Computed values

aqueous [SnCl(H2O)5]³⁺ ion, geometry: octahedral, multiplicity: 1 by ωB97M-V/SMD//B3LYP-D4 with 12 explicit outer waters => sum of IAO charges on the outer-shell water molecules 1.08 e
one H atom captured in an O vacancy in a-InGaZnO_x (In:Ga:Zn = 1:1:4), averaged over 3 sites with neighbourhood 1 In + 3 Zn by hybrid DFT (HSE06) (remark: a learned potential made the glass; not checked against measurements; the RPA puts such levels lower in energy; some of its traps are shallow in r2SCAN, and may ionise in a larger cell) => transition level (+/-) below Ec -0.70 eV, (+1/-1) charge transition level below the conduction band minimum, after any downhill hop in each charge state -0.81 eV
gaseous MoMeF2, name: difluoro(methyl)molybdenum by ωB97X-D3(BJ) => charge on the Mo atom from Hirshfeld population analysis (HPA) 0.72 e, methyl ligand Hirshfeld charge q(Me) -0.15 e, q_Hirshfeld per F atom -0.29 e, Hirshfeld ρs(Mo) 2.76, net Hirshfeld spin population (α − β) on Me 0.07, Hirshfeld spin population on each F atom 0.08
anatase TiO2 with 1 Gd for Ti and 1 F for O in 8 formula units, lowest arrangement found, stress-free, space group Cm, the ideal anatase cell's axes a ≤ b by r2SCAN+rVV10 (remark: not checked against measurements; includes local shifts around the defects) => mean polar off-centring of titanium along the a axis 0.018 Å, mean polar off-centring of titanium along the b axis 0.000 Å, average polar shift of Ti in the c direction 0.058 Å
unsupported (010) nanosheet comprising 6 cationic layers of m-HfO2 (P21/c), 26 Å² surface cell, 1 × (one O swapped for 2 Cl) on each of the top and bottom faces by one-shot HSE06 on r2SCAN+rVV10 orbitals and geometries (remark: not checked against measurements) => surface energy σ (mean of both faces, relative to the crystal and free HCl and H2O at 0 K) 1.15 J/m², formation energy relative to bulk monoclinic P21/c and gas-phase HCl and H2O at 0 K 315.0 meV per cation, ΔE_rxn per O exchanged for 2 Cl (clean-slab reference, HCl consumed, H2O formed, negative if favored) -0.466 eV, change in ionization potential relative to the bare film (from the bulk VBM, averaged over both surfaces) 0.34 eV
hydroxylated monoclinic ZrO2(-111), with 4.5 bridging OH per nm², inhibitor layer of butanal (bound by butanal + H* → C4H9O*), 1.33 nm² cell, 0.8 molecules per nm² by r2SCAN+rVV10 => mean interatomic distance of the C-O bonds to the surface 1.37 Å, mean interatomic distance of the O-Zr bonds to the surface 2.34 Å, mean Bader charge of the largest adsorbed fragment of a molecule 0.57 e, supercell dipole moment change from the uninhibited surface, positive when the positive end points to the vacuum 0.11 e Å
N(CH3)2/δ-Ni2Si(100), Ni-terminated surface (lattice constants c > a > b), in-plane cell area 1.05 nm² by rev-vdW-DF2 (remark: the surface itself rearranges; a forced packing, past saturation) => work function at a coverage of 7.6 per nm² 3.78 eV, mean atoms-in-molecules (Bader) net charge per adsorbate at 7.6 per square nanometre -0.50 e
gas-phase reaction Ge(dmamp)2 + NH3 → Ge(NH2)(dmamp) + Hdmamp, dmamp: 1-dimethylamino-2-methyl-2-propoxo by transition-state theory on r2SCAN-D4//PBE0-D3(BJ) (remark: not checked against measurements; the barrier from the reactants' complex may be much higher) => log10 of the pseudo-first-order rate coefficient (s⁻¹) at 200 °C under 100 Pa of the co-reactant -6.2, log10 of the pseudo-first-order rate coefficient (s⁻¹) at 300 °C under 100 Pa of the co-reactant -4.7, log10 of the pseudo-first-order rate coefficient (s⁻¹) at 400 °C under 100 Pa of the co-reactant -3.7
am-InGaZnO4, In atom (bonded to 5 O; 3.20 Å from the defect) at interstitial H (charge -1; as H on metal; nearest metals In at 1.7 Å, Ga at 2.4 Å, In at 2.6 Å, In at 3.1 Å and In at 3.2 Å) by HSE06 on r2SCAN geometries (remark: such values missed their lab check, which had only other elements; a learned potential made the glass; usually not the lowest form at this charge) => ¹¹⁵In C_Q 180 MHz
the gas-phase ion-pair formation e⁻ + MoO2Cl(NH2) → MoOCl(NH2)⁺ + O⁻ + e⁻ by B2GP-PLYP-D3(BJ)//ωB97X-D3(BJ) (remark: not checked against measurements) => thermochemical threshold Eth(0 K) 13.29 eV
zinc-blende AlAs (space group F-43m), Co on Al's site, net spin 2 μB at charge 0 and 3 μB at charge -1 by DD-r2SCAN (remark: the carrier changes its orbital on the way; such barriers missed their lab check, and real ones can be far lower) => Eb (Marcus), hole capture, q = -1 0.11 eV
a-Al2O3 (7.2 F/nm²), C atom (bonded to 3 H and C) of intact adsorbed EtSH, adsorption density 0.90 nm⁻² by r2SCAN on r2SCAN+rVV10 geometries (remark: one small patch, and a learned potential made the glass; the surface is metastable, as it has a lower form; a bond of the surface opens) => Bader charge on C in the ground state -0.02 e, net Bader charge of the core-ionized carbon atom, core-hole charge included -1.11 e, adsorbate Bader electron gain in the core-hole state (overstates charge transfer) 0.07
oxygen vacancy with incorporated hydrogen near the interface between amorphous HfO2 and the amorphous InGaZnO4 beneath it, 1.0 Å into the a-InGaZnO4 from interface 1 by DFT (r2SCAN) (remark: one site in one model; one charge is only metastable; the glass itself may hold the carrier; the passivant doesn't stay bonded at the defect; includes a wider rearrangement of the stack; its depth differs with its charge; the same calculation in HSE06 missed its lab check) => +3/+1 trap level above the valence band edge of amorphous InGaZnO4 2.31 eV
the gas-phase dissociation InMe(hfac)⁻ → InMe + hfac⁻, hfac: hexafluoroacetylacetonato by ωB97M-V//ωB97X-D3(BJ) (remark: not checked against measurements) => E_diss at 0 K 1.04 eV
the third transition state in the aqueous oxidation of the Ge-Si bond of Ge(OSiH3)2(SiH3)-SiH3 (a cluster model of SiGe under its native oxide) by peracetic acid, 3 further explicit waters, etchant at 1 mol/L, multistep oxidation; at this point: Ge-O forms, Ge-Si breaks, O-O breaks and H transfer by B3LYP-D4/C-PCM => Ge–Si_LG distance (LG: leaving group) 2.555 Å, magnitude of the imaginary frequency ν‡ 357 1/cm, bond-forming Ge–O distance 2.652 Å, forming bond–leaving group bond angle 41 degrees
bare ruthenium(0001), reaction Ru(EtCp)2 → C14H17Ru* + H* (by C-H scission; Ru(EtCp)2 = bis(ethylcyclopentadienyl)ruthenium) at a full inhibitor layer of benzotriazole (bound by benzotriazole → C6H5N3*; 1.9 per nm²), less one molecule per cell,, 1.57 nm² surface unit cell, gas-phase pressure of 10 Pa by transition-state theory on optB88-vdW//r2SCAN+rVV10 (remark: not checked against measurements; with estimated vibrations) => log10 of the site-normalized net reaction rate in s⁻¹ at 150 °C, with competing channels neglected 4.2, log10 of the site-normalized net reaction rate in s⁻¹ at 250 °C, with competing channels neglected 4.1, log10 of the site-normalized net reaction rate in s⁻¹ at 350 °C, with competing channels neglected 4.1